Simulation summary

r2SCAN+rVV10 run on CsSnI3 [Pnma] finished: electron density-of-states effective mass = 0.59 m0, CB effective density of states at 300 K = 1.1e+19 cm⁻³, spacing of the two lowest CBs = 0.01 eV, effective mass of holes = 0.11 m0, hole DOS effective mass = 0.10 m0, effective density of states in the valence band at 300 K = 8.5e+17 cm⁻³
r²SCAN run on Ba4Ge2O [P21/m] finished: ΔHf = -1.18 eV per atom